Simulation summary

Crystal  Symmetry  System  Method  Remark  Result
MgO  Fm-3m  Tc on Mg's site, charge +1, spin 1, about D4h symmetry, nucleus: Tc with 6 O at 2.05 to 2.12 Å, part of the defect and with the most spin  PBEsol on HSE06 geometries  not checked against measurements  quadrupole coupling constant CQ of ⁹⁹Tc -41.2 MHz
a-In-Ga-O (cation ratio In:Ga = 1:2)  -  Ga atom (bonded to 4 O; 3.54 Å from the defect) at interstitial H (charge -1; as a hydroxyl; nearest metals Ga at 2.5 Å, Ga at 2.6 Å, In at 2.9 Å, In at 3.1 Å and Ga at 3.3 Å)  HSE06 on r2SCAN geometries  such values missed their lab check; a learned potential made the glass; it may ionize in a larger cell; metals trap two of the electrons, and in HSE06 such forms are almost never as stable as charge +1  C_Q (e²qQ/h) of ⁷¹Ga 14.8 MHz